CuLa₄LiO₈ (space group #65) was studied in HSE06, where its computed VBM–CBM gap equals 2.64 eV.
(C₄H₆O₂N₂)(C₄H₄O₄) (space group #2) was studied in r²SCAN+rVV10, where its closest H–O contact distance equals 1.02 Å, its closest H–N contact distance equals 1.03 Å, its closest C–H contact distance equals 1.09 Å and its closest C–O contact distance equals 1.23 Å.
Zn₄CuPd₃La₂ (space group #115) was studied in r2SCAN, where its closest Cu–Zn contact distance equals 2.49 Å, its closest Pd–Zn contact distance equals 2.49 Å and its closest La–Pd contact distance equals 3.28 Å.
YBiO4 (space group P2/c) was studied in r2SCAN, where its avg. Bader vol. (Y) equals 12.0 Å3, its avg. Bader vol. (Bi) equals 13.2 Å3 and its avg. Bader vol. (O) equals 13.4 Å3.
ThCu₂Li₂Se₄ (space group #12) was studied in HSE06, where its computed VBM–CBM gap equals 1.54 eV.
Within r2SCAN, VLa₄OSe₆ (space group #186) is found to have a Pugh's ductility index (B/G) of 2.14, a P-wave velocity VP of 4.28 km/s, a transverse sound velocity of 2.30 km/s, a vm of 2.57 km/s, a ΘD of 263 K and a minimum lattice thermal conductivity of 0.59 W m⁻¹ K⁻¹.
Within r2SCAN, Mg7Ag2Ga (space group P3m1) is found to have an average QTAIM charge of Mg of 1.40 e, an average QTAIM charge of Ag of -3.27 e and an average QTAIM charge of Ga of -3.25 e.
AgCaO₂ (space group #67) was studied in HSE06, where its computed VBM–CBM gap equals 0.00 eV.
C₂HO₂Br₃ (space group #15) was studied in r²SCAN+rVV10 shifted to the HSE06 gap, where its threshold energy for direct absorption of 1 per micrometer equals 4.86 eV, its computed offset of the absorption onset above the band gap equals 0.07 eV, its threshold energy for direct absorption of 10 per micrometer equals 5.11 eV, its direct absorption coefficient at 589 nm equals 0.00 per μm and its maximum theoretical PV efficiency for a 0.5-micrometer-thick absorber (direct absorption only) equals 0.0 %.
Within r²SCAN+rVV10, C₁₃H₁₃N₃O₃ (space group #4) is found to have a C 2p electron count per atom (filled states) of 2.7, an occupied C 2p band center relative to the valence band maximum of -4.81 eV, a H 1s electron count per atom (filled states) of 0.6, an occupied H 1s band center relative to the valence band maximum of -6.15 eV, an O 2p electron count per atom (filled states) of 4.7 and an occupied O 2p band center relative to the valence band maximum of -3.47 eV.
Zn₄Pt₃PdSr₂ (space group #115) was studied in r2SCAN, where its closest Pt–Zn contact distance equals 2.52 Å, its closest Pd–Zn contact distance equals 2.54 Å and its closest Sr–Zn contact distance equals 3.29 Å.
Al₂GaSr₂ (space group #12) was studied in r2SCAN, where its density of states at the Fermi level equals 0.49 per eV per atom.
C₂₄H₃₀Ho₂O₁₈P₆ (space group #2) was studied in r²SCAN+rVV10 shifted to the HSE06 gap (remark: 4f levels left out), where its threshold energy for direct absorption of 1 per micrometer equals 5.02 eV, its computed offset of the absorption onset above the band gap equals 0.11 eV, its threshold energy for direct absorption of 10 per micrometer equals 5.10 eV, its direct absorption coefficient at 589 nm equals 0.00 per μm and its maximum theoretical PV efficiency for a 0.5-micrometer-thick absorber (direct absorption only) equals 0.0 %.
Within r²SCAN+rVV10, Bi₂Au₃Sb (space group #63) is found to have a dNN(Au–Au) of 2.78 Å, a closest Au–Sb contact distance of 2.86 Å and a closest Au–Bi contact distance of 2.99 Å.
TaPd6Ag (space group P4/mmm) was studied in r2SCAN, where its computed VBM–CBM gap equals 0.00 eV.
Within r²SCAN+U, RuNiSrO₆ (space group #5) is found to have a me* along b of 2.5 m_e, a me* (8° from a*) of 7.8 m_e and a me* (8° from [001]) of 35 m_e.
Within r2SCAN, Al₃CuScY₂Ge₂ (space group #38) is found to have a density of states at the Fermi level of 0.40 per eV per atom.
InCu₂La₂ (space group #127) was studied in r2SCAN, where its unscreened free-carrier plasma energy ħω_p equals 3.37 eV, its minimum unscreened plasma energy over polarizations equals 3.05 eV, its lowest bulk plasmon energy equals 11.94 eV, its Q_LSP (−ε′/ε″) at 633 nm equals 0.07, its solar absorptance at zero transmittance equals 42 % and its visible light transmission (VLT) through a 10 nm film equals 28 %.
Within r2SCAN, Ga₂BaTeO₆ (space group #15) is found to have a dE_g/dP of 9.5 meV/GPa, a computed bandgap volume deformation potential αV of -0.53 eV, a computed direct band gap deformation potential ∂Eg,dir/∂ln V of -0.90 eV and a bulk modulus of 55.8 GPa.
Sn₂ZnBa₂ (space group #12) was studied in r2SCAN, where its real part ε1 of the complex permittivity for 633 nm light equals 10 and its imaginary permittivity ε″ at 633 nm equals 25.
Al₂BaGe₂ (space group #139) was studied in r2SCAN, where its avg. Bader vol. (Ba) equals 28.0 Å3, its avg. Bader vol. (Al) equals 9.3 Å3 and its avg. Bader vol. (Ge) equals 36.2 Å3.
GaCu₃Sr₃ (space group #12) was studied in r2SCAN, where its electric field gradient Vzz at Ga equals 2.81 ×10²¹ V/m², its quadrupole asymmetry parameter for gallium equals 0.87, its absolute value of eQV_zz/h at the gallium nucleus equals 11.6 MHz and its highest nuclear quadrupole resonance frequency of gallium equals 6.50 MHz.
Within r2SCAN, Ga₄PtIr₃ (space group #123) is found to have a reflectivity for light of wavelength 450 nm of 42 %, a reflectivity for light of wavelength 550 nm of 50 %, a reflectivity for light of wavelength 633 nm of 57 % and a reflectivity for light of wavelength 650 nm of 57 %.
ScZnF₅ (space group #15) was studied in r2SCAN, where its ΔHf equals -3.48 eV per atom.